Relaxed structures from a DFT study of these cases:
- the reaction Hf(OH)* + Cl* + H2O(g) → Hf(OH)2* + HCl(g) at a top Hf atom (originally bonded to 4 O and 3 Cl) on chlorinated monoclinic HfO2(-111), with 9.2 Cl per nm²
- the reaction Hf(OH)2* + 2 Cl* → Hf vacancy + HfCl2(OH)2(g) at a top Hf atom (originally bonded to 4 O and 3 Cl) on chlorinated monoclinic HfO2(-111), with 9.2 Cl per nm²
- the reaction Hf* + 4 Cl* → Hf vacancy + HfCl4(g) at a top Hf atom (originally bonded to 4 O and 3 Cl) on chlorinated monoclinic HfO2(-111), with 9.2 Cl per nm²
- the reaction Hf* + 4 Cl* + 2 H2O(g) → Hf vacancy + HfCl2(OH)2(g) + 2 HCl(g) at a top Hf atom (originally bonded to 4 O and 3 Cl) on chlorinated monoclinic HfO2(-111), with 9.2 Cl per nm²
- a top Hf atom (originally bonded to 4 O and 3 Cl) carrying 1 OH (the surface has 1 Cl fewer) on chlorinated monoclinic HfO2(-111), with 9.2 Cl per nm²
- a top Hf atom (originally bonded to 4 O and 3 Cl) carrying 2 OH (the surface has 2 Cl fewer) on chlorinated monoclinic HfO2(-111), with 9.2 Cl per nm²

They can include metastable forms and reference structures, such as a clean host or a free molecule. Learned potentials proposed many of the starting structures, and made any amorphous part.

A slab (22 Cl, 2 H, 36 Hf and 62 O atoms), relaxed in r2SCAN+rVV10 with the first 42 atoms held:
122
Lattice="11.8704 0 0 -4.9449 11.0328 0 0 0 30" pbc="T T F"
Cl 4.511 2.11 6
Cl -1.092 5.788 6.001
Cl 5.171 9.465 6
Cl -0.351 2.509 6.469
Cl 5.913 6.187 6.468
Cl 0.31 9.863 6.469
Cl 7.944 3.608 6.684
Cl 2.34 7.286 6.684
Cl -3.265 10.963 6.684
Cl 7.888 0.628 6.99
Cl 2.283 4.305 6.99
Cl -3.322 7.982 6.99
O 10.39 0.469 8.192
Hf 9.594 2.335 8.177
O 4.785 4.146 8.191
Hf 3.989 6.012 8.177
O -0.821 7.824 8.192
Hf -1.616 9.69 8.177
Hf 3.752 2.41 8.281
Hf -1.853 6.087 8.281
Hf 4.413 9.765 8.281
O 4.139 0.48 8.472
O -1.466 4.158 8.473
O 4.799 7.835 8.473
Hf 6.124 0.074 8.667
Hf 0.519 3.752 8.666
Hf 6.784 7.429 8.666
O 1.78 2.051 8.759
O 8.045 5.729 8.76
O 2.44 9.406 8.759
Hf 0.452 0.42 8.874
Hf 6.717 4.098 8.874
Hf 1.112 7.775 8.874
O 5.896 2.092 9.122
O 0.29 5.77 9.121
O 6.556 9.447 9.121
O -0.585 2.196 9.509
O 5.681 5.873 9.509
O 0.076 9.551 9.509
O 8.383 2.891 9.671
O 2.777 6.569 9.671
O -2.828 10.246 9.671
O 3.767 2.929 10.382
O -1.843 6.596 10.383
O 4.42 10.277 10.381
O 6.615 0.193 10.742
O 1.016 3.873 10.748
O 7.286 7.542 10.752
O 0.223 0.291 10.991
O 6.491 3.952 10.993
O 0.89 7.652 10.972
Hf 5.437 2.034 11.296
Hf -0.179 5.721 11.268
Hf 6.111 9.37 11.272
O 4.869 7.755 11.441
O 4.18 0.416 11.454
O -1.414 4.08 11.454
Hf -0.27 2.319 11.624
Hf 0.359 9.673 11.605
Hf 8.531 3.47 11.677
Hf 6.009 5.969 11.65
Hf 2.948 7.185 11.656
Hf -2.695 10.836 11.683
O -1.553 9.055 11.823
O 9.682 1.67 11.859
O 4.057 5.385 11.869
Hf 8.419 0.054 11.959
Hf 2.839 3.74 11.96
Hf -2.789 7.416 11.991
O 1.754 1.843 12.294
O 8.061 5.47 12.269
O 2.375 9.192 12.275
O 7.228 1.88 12.532
O 1.656 5.626 12.472
O -3.987 9.278 12.497
O 4.495 2.849 12.891
O -1.079 6.553 12.868
O 5.092 10.114 12.878
O 6.097 6.357 13.64
O -0.129 2.928 13.653
O 0.48 10.256 13.667
O 8.831 3.528 13.764
O 3.319 7.394 13.814
O -2.403 10.961 13.77
O 2.408 3.735 14.128
O -3.236 7.321 14.09
O 3.075 10.981 14.149
Hf 1.558 1.71 14.409
Hf 7.818 5.334 14.429
O 0.872 7.448 14.427
Hf 2.11 9.076 14.371
O 0.166 0.182 14.461
Hf 2.145 5.766 14.454
Hf 7.716 1.998 14.579
O 6.436 3.699 14.591
Hf -3.651 9.355 14.586
O -1.591 8.966 14.825
Hf 5.2 10.627 14.929
O 9.686 1.578 14.978
Hf 4.465 3.445 15.049
O -2.035 5.265 15.043
Hf -1.123 7.06 14.972
O 6.339 8.818 15.094
O 3.45 1.664 15.202
Hf -1.352 3.394 15.159
O 3.989 5.414 15.158
Hf -0.796 10.773 15.156
Hf 5.119 7.173 15.318
O 3.782 8.948 15.651
O 6.823 6.155 16.043
Cl 6.046 1.257 16.244
Cl 0.592 5.406 16.344
Cl 0.429 2.364 16.615
H 3.795 9.146 16.611
Cl 0.825 9.329 16.632
Cl 8.485 3.394 16.797
Cl -2.855 10.552 16.773
H 6.991 6.065 16.988
Cl -2.071 7.254 17.224
Cl 4.241 3.594 17.429
Cl 5.175 10.816 17.359
Cl 4.6 7.123 17.685

A slab (22 Cl, 2 H, 36 Hf and 62 O atoms), relaxed in r2SCAN+rVV10 with the first 42 atoms held:
122
Lattice="11.8704 0 0 -4.9449 11.0328 0 0 0 30" pbc="T T F"
Cl 4.511 2.11 6
Cl -1.092 5.788 6.001
Cl 5.171 9.465 6
Cl -0.351 2.509 6.469
Cl 5.913 6.187 6.468
Cl 0.31 9.863 6.469
Cl 7.944 3.608 6.684
Cl 2.34 7.286 6.684
Cl -3.265 10.963 6.684
Cl 7.888 0.628 6.99
Cl 2.283 4.305 6.99
Cl -3.322 7.982 6.99
O 10.39 0.469 8.192
Hf 9.594 2.335 8.177
O 4.785 4.146 8.191
Hf 3.989 6.012 8.177
O -0.821 7.824 8.192
Hf -1.616 9.69 8.177
Hf 3.752 2.41 8.281
Hf -1.853 6.087 8.281
Hf 4.413 9.765 8.281
O 4.139 0.48 8.472
O -1.466 4.158 8.473
O 4.799 7.835 8.473
Hf 6.124 0.074 8.667
Hf 0.519 3.752 8.666
Hf 6.784 7.429 8.666
O 1.78 2.051 8.759
O 8.045 5.729 8.76
O 2.44 9.406 8.759
Hf 0.452 0.42 8.874
Hf 6.717 4.098 8.874
Hf 1.112 7.775 8.874
O 5.896 2.092 9.122
O 0.29 5.77 9.121
O 6.556 9.447 9.121
O -0.585 2.196 9.509
O 5.681 5.873 9.509
O 0.076 9.551 9.509
O 8.383 2.891 9.671
O 2.777 6.569 9.671
O -2.828 10.246 9.671
O 3.758 2.932 10.392
O -1.841 6.588 10.393
O 4.422 10.278 10.381
O 6.612 0.19 10.739
O 7.29 7.54 10.742
O 1.024 3.885 10.761
O 0.223 0.29 10.992
O 6.491 3.951 10.986
O 0.888 7.643 10.976
Hf 5.432 2.029 11.28
Hf -0.165 5.721 11.286
Hf 6.108 9.364 11.27
O 4.855 7.758 11.418
O 4.181 0.409 11.451
O -1.409 4.079 11.454
Hf -0.271 2.317 11.632
Hf 6.007 5.969 11.612
Hf 0.354 9.669 11.608
Hf 8.533 3.474 11.679
Hf 2.937 7.166 11.665
Hf -2.699 10.837 11.688
O 4.066 5.377 11.826
O -1.556 9.051 11.825
O 9.683 1.664 11.87
Hf 8.41 0.051 11.953
Hf 2.825 3.754 11.985
Hf -2.792 7.41 11.996
O 1.75 1.847 12.301
O 8.048 5.465 12.29
O 2.364 9.186 12.285
O 7.23 1.888 12.51
O 1.673 5.63 12.538
O -3.984 9.275 12.495
O 4.479 2.812 12.892
O -1.082 6.554 12.876
O 5.093 10.103 12.883
O 6.136 6.5 13.564
O -0.149 2.912 13.66
O 0.479 10.249 13.674
O 8.86 3.528 13.759
O 3.33 7.418 13.805
O -2.39 10.972 13.773
O -3.251 7.327 14.109
O 3.076 11.007 14.119
O 2.381 3.714 14.175
O 0.179 0.17 14.439
Hf 1.559 1.715 14.425
Hf 7.791 5.355 14.448
Hf 2.098 9.075 14.386
O 6.47 3.705 14.507
O 0.887 7.432 14.485
Hf 7.743 2.004 14.555
Hf 2.207 5.759 14.583
Hf -3.65 9.351 14.588
O 4.169 5.314 14.774
O -1.586 8.961 14.815
Hf 5.217 10.658 14.908
Hf 4.518 3.382 14.973
O -2.105 5.29 15.033
Hf -1.125 7.053 14.973
O 9.687 1.588 15.051
Hf 5.06 7.196 15.127
O 6.351 8.801 15.117
Hf -1.352 3.429 15.161
Hf -0.805 10.767 15.166
O 3.427 1.653 15.279
O 3.849 9.056 15.583
O 6.605 6.122 16.068
Cl 6.05 1.286 16.196
Cl 0.403 5.224 16.248
H 3.847 9.286 16.538
Cl 0.395 2.266 16.629
Cl 0.824 9.384 16.647
Cl 8.433 3.457 16.778
H 6.453 5.551 16.836
Cl -2.858 10.504 16.786
Cl 3.138 6.753 16.892
Cl -2.013 7.256 17.24
Cl 4.523 3.795 17.365
Cl 5.199 10.732 17.392

A slab (22 Cl, 2 H, 36 Hf and 62 O atoms), relaxed in r2SCAN+rVV10 with the first 42 atoms held:
122
Lattice="11.8704 0 0 -4.9449 11.0328 0 0 0 30" pbc="T T F"
Cl 4.511 2.11 6
Cl -1.092 5.788 6.001
Cl 5.171 9.465 6
Cl -0.351 2.509 6.469
Cl 5.913 6.187 6.468
Cl 0.31 9.863 6.469
Cl 7.944 3.608 6.684
Cl 2.34 7.286 6.684
Cl -3.265 10.963 6.684
Cl 7.888 0.628 6.99
Cl 2.283 4.305 6.99
Cl -3.322 7.982 6.99
O 10.39 0.469 8.192
Hf 9.594 2.335 8.177
O 4.785 4.146 8.191
Hf 3.989 6.012 8.177
O -0.821 7.824 8.192
Hf -1.616 9.69 8.177
Hf 3.752 2.41 8.281
Hf -1.853 6.087 8.281
Hf 4.413 9.765 8.281
O 4.139 0.48 8.472
O -1.466 4.158 8.473
O 4.799 7.835 8.473
Hf 6.124 0.074 8.667
Hf 0.519 3.752 8.666
Hf 6.784 7.429 8.666
O 1.78 2.051 8.759
O 8.045 5.729 8.76
O 2.44 9.406 8.759
Hf 0.452 0.42 8.874
Hf 6.717 4.098 8.874
Hf 1.112 7.775 8.874
O 5.896 2.092 9.122
O 0.29 5.77 9.121
O 6.556 9.447 9.121
O -0.585 2.196 9.509
O 5.681 5.873 9.509
O 0.076 9.551 9.509
O 8.383 2.891 9.671
O 2.777 6.569 9.671
O -2.828 10.246 9.671
O 3.756 2.93 10.389
O -1.846 6.588 10.388
O 4.427 10.282 10.383
O 6.619 0.19 10.743
O 7.291 7.541 10.744
O 1.019 3.872 10.752
O 0.228 0.292 10.987
O 6.492 3.962 10.985
O 0.892 7.649 10.981
Hf 5.433 2.032 11.278
Hf -0.163 5.716 11.279
Hf 6.106 9.371 11.273
O 4.186 0.411 11.443
O 4.848 7.764 11.41
O -1.409 4.084 11.466
Hf -0.275 2.314 11.631
Hf 6 5.98 11.617
Hf 0.373 9.672 11.626
Hf 8.528 3.486 11.682
Hf 2.929 7.163 11.662
Hf -2.689 10.841 11.675
O 4.067 5.369 11.831
O -1.549 9.055 11.829
O 9.677 1.676 11.872
Hf 8.418 0.056 11.958
Hf 2.82 3.747 11.982
Hf -2.788 7.409 11.985
O 1.741 1.842 12.309
O 8.031 5.474 12.316
O 2.399 9.188 12.295
O 7.226 1.908 12.499
O 1.646 5.598 12.521
O -3.974 9.276 12.504
O 4.473 2.811 12.89
O -1.079 6.564 12.864
O 5.149 10.145 12.886
O 6.144 6.612 13.566
O -0.176 2.867 13.681
O 3.274 7.319 13.749
O 0.524 10.289 13.662
O 8.858 3.521 13.767
O -2.366 10.977 13.766
O 8.017 0.022 14.106
O -3.231 7.348 14.112
O 2.367 3.699 14.174
Hf 1.547 1.692 14.435
Hf 2.2 9.057 14.414
O 0.19 0.114 14.474
Hf 7.708 2.034 14.544
O 6.446 3.743 14.477
Hf 7.784 5.383 14.482
O 0.889 7.436 14.487
Hf 2.16 5.74 14.571
Hf -3.541 9.364 14.566
O 4.136 5.322 14.793
O -1.528 8.981 14.8
Hf 5.165 10.699 14.938
Hf 4.499 3.39 14.972
O -2.089 5.297 14.99
Hf -1.101 7.056 14.955
Hf 4.977 7.19 15.1
Hf -0.738 10.792 15.148
O 9.619 1.602 15.172
Hf -1.367 3.431 15.174
O 3.436 1.655 15.262
O 4.035 9.04 15.275
O 6.541 8.748 15.484
O 6.55 6.112 16.066
Cl 6.046 1.359 16.23
Cl 0.372 5.223 16.269
H 6.445 9.061 16.422
Cl 0.402 2.271 16.632
Cl 0.882 9.437 16.629
Cl 8.386 3.587 16.766
H 6.38 5.52 16.815
Cl 3.054 6.877 16.824
Cl -2.792 10.527 16.782
Cl -2.047 7.275 17.203
Cl 4.425 3.834 17.363
Cl 5.433 10.625 17.4

A slab (22 Cl, 2 H, 36 Hf and 62 O atoms), relaxed in r2SCAN+rVV10 with the first 42 atoms held:
122
Lattice="11.8704 0 0 -4.9449 11.0328 0 0 0 30" pbc="T T F"
Cl 4.511 2.11 6
Cl -1.092 5.788 6.001
Cl 5.171 9.465 6
Cl -0.351 2.509 6.469
Cl 5.913 6.187 6.468
Cl 0.31 9.863 6.469
Cl 7.944 3.608 6.684
Cl 2.34 7.286 6.684
Cl -3.265 10.963 6.684
Cl 7.888 0.628 6.99
Cl 2.283 4.305 6.99
Cl -3.322 7.982 6.99
O 10.39 0.469 8.192
Hf 9.594 2.335 8.177
O 4.785 4.146 8.191
Hf 3.989 6.012 8.177
O -0.821 7.824 8.192
Hf -1.616 9.69 8.177
Hf 3.752 2.41 8.281
Hf -1.853 6.087 8.281
Hf 4.413 9.765 8.281
O 4.139 0.48 8.472
O -1.466 4.158 8.473
O 4.799 7.835 8.473
Hf 6.124 0.074 8.667
Hf 0.519 3.752 8.666
Hf 6.784 7.429 8.666
O 1.78 2.051 8.759
O 8.045 5.729 8.76
O 2.44 9.406 8.759
Hf 0.452 0.42 8.874
Hf 6.717 4.098 8.874
Hf 1.112 7.775 8.874
O 5.896 2.092 9.122
O 0.29 5.77 9.121
O 6.556 9.447 9.121
O -0.585 2.196 9.509
O 5.681 5.873 9.509
O 0.076 9.551 9.509
O 8.383 2.891 9.671
O 2.777 6.569 9.671
O -2.828 10.246 9.671
O 3.758 2.923 10.393
O -1.841 6.59 10.389
O 4.423 10.281 10.388
O 6.62 0.2 10.745
O 7.292 7.538 10.745
O 1.019 3.87 10.753
O 0.224 0.288 10.989
O 6.497 3.962 10.988
O 0.885 7.649 10.98
Hf 5.435 2.035 11.278
Hf -0.156 5.71 11.287
Hf 6.104 9.369 11.271
O 4.186 0.412 11.445
O 4.854 7.761 11.424
O -1.41 4.079 11.458
Hf -0.273 2.312 11.632
Hf 5.993 5.987 11.63
Hf 0.372 9.676 11.622
Hf 8.532 3.468 11.676
Hf 2.92 7.161 11.656
Hf -2.69 10.841 11.674
O 4.066 5.37 11.794
O -1.546 9.05 11.831
O 9.676 1.671 11.865
Hf 8.412 0.055 11.967
Hf 2.816 3.759 11.984
Hf -2.776 7.41 11.98
O 1.747 1.834 12.298
O 8.043 5.47 12.305
O 2.387 9.197 12.285
O 7.229 1.912 12.523
O 1.656 5.608 12.509
O -3.977 9.265 12.499
O 4.49 2.827 12.893
O -1.088 6.533 12.878
O 5.128 10.123 12.892
O 6.161 6.572 13.608
O -0.165 2.879 13.669
O 3.269 7.334 13.725
O 0.51 10.29 13.662
O 8.863 3.541 13.774
O -2.374 10.952 13.757
O 7.994 0.015 14.131
O 2.362 3.692 14.148
O -3.219 7.341 14.12
Hf 1.539 1.685 14.419
Hf 7.815 5.368 14.414
Hf 2.178 9.055 14.406
O 0.187 0.103 14.462
O 6.485 3.75 14.55
O 0.889 7.428 14.501
Hf 7.732 2.03 14.58
O 4.199 5.284 14.646
Hf 2.195 5.731 14.601
Hf -3.545 9.361 14.555
O -1.527 8.971 14.815
Hf 4.498 3.374 14.945
Hf 5.16 10.669 14.934
O 9.677 1.582 15.047
Hf -1.095 7.048 14.978
O -2.114 5.294 15.087
Hf 4.894 7.194 15.104
O 3.433 1.629 15.208
Hf -1.349 3.427 15.189
Hf -0.742 10.781 15.153
O 3.981 9.025 15.323
O 6.498 8.758 15.44
Cl 5.977 1.462 16.277
Cl 0.414 5.228 16.29
O 3.116 6.771 16.281
H 6.436 9.03 16.39
Cl 0.405 2.258 16.621
Cl 6.588 6.079 16.617
Cl 0.95 9.487 16.626
Cl -2.807 10.517 16.779
Cl 8.542 3.349 16.853
H 3.239 6.105 16.982
Cl 3.759 3.874 17.254
Cl -1.889 7.317 17.266
Cl 5.411 10.652 17.389

A slab (22 Cl, 2 H, 36 Hf and 62 O atoms), relaxed in r2SCAN+rVV10 with the first 42 atoms held:
122
Lattice="11.8704 0 0 -4.9449 11.0328 0 0 0 30" pbc="T T F"
Cl 4.511 2.11 6
Cl -1.092 5.788 6.001
Cl 5.171 9.465 6
Cl -0.351 2.509 6.469
Cl 5.913 6.187 6.468
Cl 0.31 9.863 6.469
Cl 7.944 3.608 6.684
Cl 2.34 7.286 6.684
Cl -3.265 10.963 6.684
Cl 7.888 0.628 6.99
Cl 2.283 4.305 6.99
Cl -3.322 7.982 6.99
O 10.39 0.469 8.192
Hf 9.594 2.335 8.177
O 4.785 4.146 8.191
Hf 3.989 6.012 8.177
O -0.821 7.824 8.192
Hf -1.616 9.69 8.177
Hf 3.752 2.41 8.281
Hf -1.853 6.087 8.281
Hf 4.413 9.765 8.281
O 4.139 0.48 8.472
O -1.466 4.158 8.473
O 4.799 7.835 8.473
Hf 6.124 0.074 8.667
Hf 0.519 3.752 8.666
Hf 6.784 7.429 8.666
O 1.78 2.051 8.759
O 8.045 5.729 8.76
O 2.44 9.406 8.759
Hf 0.452 0.42 8.874
Hf 6.717 4.098 8.874
Hf 1.112 7.775 8.874
O 5.896 2.092 9.122
O 0.29 5.77 9.121
O 6.556 9.447 9.121
O -0.585 2.196 9.509
O 5.681 5.873 9.509
O 0.076 9.551 9.509
O 8.383 2.891 9.671
O 2.777 6.569 9.671
O -2.828 10.246 9.671
O 3.768 2.918 10.357
O -1.88 6.578 10.413
O 4.449 10.283 10.388
O 6.625 0.195 10.734
O 0.989 3.86 10.725
O 7.286 7.538 10.761
O 0.233 0.275 10.996
O 6.498 3.982 10.961
O 0.879 7.641 10.997
Hf 5.468 2.009 11.234
Hf -0.187 5.7 11.263
Hf 6.108 9.377 11.279
O 4.855 7.758 11.43
O 4.214 0.408 11.496
O -1.413 4.085 11.545
Hf -0.273 2.292 11.64
Hf 5.968 5.968 11.566
Hf 0.403 9.648 11.646
Hf 8.513 3.474 11.723
Hf 2.91 7.188 11.72
Hf -2.672 10.819 11.685
O 4.053 5.372 11.831
O -1.553 9.035 11.806
Hf 8.389 0.093 11.946
O 9.668 1.695 11.859
Hf 2.784 3.767 11.908
Hf -2.803 7.435 12.018
O 1.787 1.828 12.265
O 2.476 9.2 12.255
O 7.934 5.489 12.404
O 7.234 1.982 12.465
O 1.57 5.563 12.469
O -3.96 9.265 12.562
O 4.524 2.902 12.791
O -1.108 6.558 12.904
O 5.173 10.182 12.893
O 0.521 10.026 13.63
O -0.18 2.663 13.666
O 3.011 7.223 13.766
O -2.317 10.979 13.791
O 8.876 3.573 13.934
O 8.022 0.065 14.014
O 2.531 3.72 14.027
Cl 5.757 6.668 14.017
O -3.236 7.319 14.185
Hf 1.529 1.667 14.404
Hf 2.253 9.019 14.476
O 0.258 0.071 14.592
Hf 7.832 5.349 14.559
Hf 1.906 5.675 14.551
Hf 7.612 1.964 14.714
Hf 4.537 3.14 14.749
O 6.478 3.828 14.703
Hf -3.442 9.367 14.675
O 5.653 1.396 14.774
Hf -1.059 6.962 14.939
O -1.451 8.942 14.869
Hf 5.107 10.648 14.855
O 0.073 5.054 14.97
O 0.919 7.454 15.058
Hf -0.632 10.887 15.112
Hf -1.274 3.457 15.228
O 9.651 1.546 15.323
O 3.322 1.701 15.439
O 3.86 9.276 15.531
O -2.261 5.321 15.581
Cl 6.569 8.902 16.247
Cl 3.686 5.103 16.282
Cl 0.643 2.484 16.605
Cl 1.031 9.94 16.682
Cl -2.505 10.454 16.93
Cl 7.169 5.724 17.008
O -1.818 7.307 16.951
Cl 7.286 2.014 17.161
O 9.807 3.54 17.259
H -1.668 8.162 17.38
H 9.193 2.825 17.529
Hf -2.235 5.492 17.841
Cl 0.059 5.465 18.436
Cl 8.724 5.67 19.971

A molecule (2 Cl, 2 H, 1 Hf and 2 O atoms), relaxed in r2SCAN+rVV10:
7
pbc="F F F"
Hf 0.136 -0.388 -0.147
Cl 2.372 -0.949 -0.54
Cl -1.27 -2.185 -0.655
O -0.325 1.075 -1.244
H -0.6 1.915 -1.598
O -0.069 0.048 1.677
H -0.244 0.483 2.506
